At the r2SCAN level, IrPtZn5 (P4/mmm) shows a N(EF) of 0.28 per eV per atom.
According to HSE06, monoclinic PaZrN3 (C2/m) has a calculated band-gap energy of 2.24 eV.
At the r2SCAN+rVV10 level, monoclinic HfF4·3H2O (P2_1/c) shows an elastic constant C11 of 106 GPa, an elastic constant C12 of 21.3 GPa, an elastic constant C13 of 23.3 GPa, an elastic constant C22 of 49.6 GPa, an elastic constant C23 of 30.8 GPa and an elastic constant C33 of 60.4 GPa.
At the r2SCAN level, tetragonal Ti2MoNi (P4/mmm) shows a minimum Ti–Mo interatomic distance of 2.66 Å and a minimum Ti–Ni interatomic distance of 2.66 Å.
At the r2SCAN+rVV10 level, In2CrTe4 (P-3m1) shows a ρλ along the worst axis of 128 ×10⁻¹⁶ Ω m² and a transport spin polarisation of 61 %.
According to HSE06, monoclinic Ca2Zn(BO3)2 (C2/m) has a calculated Eg (direct) of 6.08 eV and a calculated E_gap with SO coupling of 6.01 eV.
At the r2SCAN level, monoclinic LuP5O14 (C2/c) shows an energy above the convex hull of 0.0 meV per atom, a crystal binding energy relative to isolated atoms of 5.57 eV/atom and a mass per unit volume of 3.65 g/cc.
At the r2SCAN+rVV10 level, moctezumite (PbUTe2O8) shows a density of states effective mass for electrons of 20 m₀, an effective density of states in the conduction band at 300 K of 2.2e+21 per cm³, a gap to the next-higher conduction band of 0.00 eV, an effective mass of holes of 6.3 m₀, a hole density-of-states effective mass of 6.6 m₀ and an effective density of states at the valence band edge at 300 K of 4.2e+20 per cm³.